Sr2ZrRuO6 (P4/mbm, tetragonal), +2% strain along the [110] axis, no transverse cell relaxation by DFT-r2SCAN → electronic DOS in a window of about ±0.4 eV centered on the Fermi energy 0.375 states/eV per atom
InCuO (Aem2, orthorhombic) by DFT-r2SCAN → electronic DOS in a window of about ±0.4 eV centered on the Fermi energy 0.164 states/eV per atom
Ga2B4N5As (P3m1), at 0.5 GPa by PBE+D3 → electronic DOS in a window of about ±0.4 eV centered on the Fermi energy 0.184 states/eV per atom
W2MoS9 (Cmmm, orthorhombic), at 1 GPa by DFT-r2SCAN → electronic DOS in a window of about ±0.4 eV centered on the Fermi energy 0.546 states/eV per atom